DFT results

Within hybrid DFT (HSE06), a pair made of substitutional Ta on the Zr site and substitutional Al on the Zr site in monoclinic zirconia in P21/c (charge -1, spin 1/2, about C1 symmetry, nucleus: Ta with 7 O at 2.02 to 2.23 Å, part of the defect and with the most spin) (remark: transition-metal guests' couplings missed their lab check; much of the isotropic part may be the PAW potential's error; the PAW potential made test molecules' isotropic parts too large; the orbital term is left out, and may be large; the isotropic part lacks core polarization; in a test radical the isotropic part was over 25% off the all-electron value) is found to have a principal ¹⁸¹Ta hyperfine value (smallest in size) of -257 MHz, a principal ¹⁸¹Ta hyperfine value (middle in size) of -451 MHz and a principal ¹⁸¹Ta hyperfine value (largest in size) of -492 MHz.